Simulation summary

crystal  space group  functional  remark  formation enthalpy [eV/atom]  measured
SnGe3Se3Te  P4/mmm  MACE-MPA-0 (machine-learned potential)  -  -0.2  -
Li3Fe3Se4  Cm, monoclinic  GGA-PBE  not the ground state; doubtful: it includes the strain energy of another functional's geometry  -0.5  -
AlCo2Ir  P4/mmm, tetragonal  r²SCAN  doubtful: it includes the strain energy of another functional's geometry  -0.2  -
Al5CoW2  P4/mmm, tetragonal  MACE-MPA-0 (machine-learned potential)  -  -0.1  -
potassium tetrafluorogallate  I-4m2, tetragonal  r²SCAN  -  -2.9  -
spinel Ni3O4  -  GGA-PBEsol  -  -0.9  -
HfTaCN  P3m1  r²SCAN  -  -0.8  -
Sn3Ge3Si2  Pmm2  GGA-PBEsol  -  0.1  -
HfZrO4  P-4m2  LDA  doubtful: it includes the strain energy of another functional's geometry  -3.9  -
Hf2YCsO6  P4/mmm, tetragonal  GGA-PBE  -  -3.1  -
ScInO3  P3m1, trigonal  LDA  -  -2.8  -
ordered Ga0.6In0.4P  R3m, rhombohedral  GGA-PBE  -  -0.3  -
SnCa6Sr  P4/mmm, tetragonal  SevenNet-0 (machine-learned potential)  -  -0.2  -
Sn3BaO4  Cm, monoclinic  SevenNet-0 (machine-learned potential)  doubtful: it includes the strain energy of another functional's geometry  -1.5  -
ordered BaCuP0.5Sb0.5  P-6m2, hexagonal  PBE+D4  doubtful: it includes the strain energy of another functional's geometry  -0.6  -
LuLaRu6Si4  P6/mmm  GGA-PBE  doubtful: it includes the strain energy of another functional's geometry  -0.6  -
W2MoTa  Pmmm, orthorhombic  rSCAN  doubtful: it includes the strain energy of another functional's geometry  -0.1  -
pyrochlore Mn2Tl2O7  -  PBE+U  -  -1.5  -
HfSnPb2O6  P4mm, tetragonal  GGA-PBE  -  -1.9  -
Pt2CuAl2  P3m1  GGA-PBEsol  -  -0.7  -
InAlN2  R-3m  GGA-PBEsol  -  -0.5  -
dimolybdenum nitride  R-3m, rhombohedral  revPBE  doubtful: it includes the strain energy of another functional's geometry  -0.1  Mo2N (phase not stated): formation enthalpy = -19.5 kcal/mol (298.15 K, combustion calorimetry)
BaCsSb4  Pm, monoclinic  TPSS  doubtful: it includes the strain energy of another functional's geometry  -0.6  -
TiSi3O8  R3m, rhombohedral  MACE-MPA-0+D3(BJ) (machine-learned potential)  -  -2.9  -
Mo2Ta2TiSe10  P3m1  rev-vdW-DF2  -  -0.7  -
CuLi2TlO2  I4mm, tetragonal  MACE-MPA-0 (machine-learned potential)  -  -1.3  -
BiSi2TaO8  I-4m2, tetragonal  MACE-MPA-0 (machine-learned potential)  -  -2.5  -
ZrSi5C6  P3m1, trigonal  LDA  -  -0.1  -
TiKOSe  Pmm2, orthorhombic  SevenNet-0 (machine-learned potential)  doubtful: it relaxed to a cell whose proportions differ from the given one's by over 8%  -1.7  -
CrCoF5  Cmcm, orthorhombic  PBE+U  -  -2.7  -
BaSrNb2O6  P4/mmm  GGA-PBEsol  doubtful: it includes the strain energy of another functional's geometry  -2.9  -
Ga3PAs2  I-4m2, tetragonal  PET-OMat-S (machine-learned potential)  -  -0.4  -